Formula  Symmetry  Method  Result
VFeNi2  P4/mmm  r²SCAN  unscreened plasma energy of free electrons 3.31 eV; least unscreened plasma energy over polarisations 3.16 eV; lowest plasmon 10.97 eV; sunlight absorbed by an opaque piece 36 %; daylight through a 10 nm film 9 %; width of hyperbolic range 0.00 eV
tetragonal Sc2MgRh  P4/mmm  r²SCAN  unscreened plasma energy of free electrons 4.19 eV; least unscreened plasma energy over polarisations 3.44 eV; lowest plasmon 11.51 eV; plasmonic quality −ε1/ε2 at 633 nm 0.27; sunlight absorbed by an opaque piece 43 %; daylight through a 10 nm film 35 %
orthorhombic La2Cu2Ag  Cmmm  r²SCAN  unscreened plasma energy of free electrons 4.09 eV; least unscreened plasma energy over polarisations 3.85 eV; lowest plasmon 11.17 eV; plasmonic quality −ε1/ε2 at 633 nm 0.98; sunlight absorbed by an opaque piece 35 %; daylight through a 10 nm film 43 %
hexagonal Mg3Rh2IrIn3  P-62m  r²SCAN  unscreened plasma energy of free electrons 4.91 eV; least unscreened plasma energy over polarisations 3.83 eV; lowest plasmon 14.19 eV; sunlight absorbed by an opaque piece 41 %; daylight through a 10 nm film 31 %; width of hyperbolic range 0.00 eV